{"compound": "Ca2Mg3Ga4", "space_group": "Cmce", "method": "DFT-r2SCAN", "color coordinate L*": 85, "CIELAB a* (+ red, − green)": 1, "CIE b*": 1, "CIE 1976 a,b chroma": 2}
{"compound": "Po2Se3", "space_group": "No. 12", "method": "r2SCAN+rVV10", "color coordinate L*": 87, "CIELAB a* (+ red, − green)": -1, "CIE b*": -1, "CIE 1976 a,b chroma": 1}
{"compound": "Ti3Ni2Pd2P4", "space_group": "No. 6", "method": "DFT-r2SCAN", "color coordinate L*": 77, "CIELAB a* (+ red, − green)": 0.00, "CIE b*": 1, "CIE 1976 a,b chroma": 1}
{"compound": "LaPdGaGe2", "space_group": "I-4m2", "method": "DFT-r2SCAN", "color coordinate L*": 80, "CIELAB a* (+ red, − green)": -3, "CIE b*": 1, "CIE 1976 a,b chroma": 3}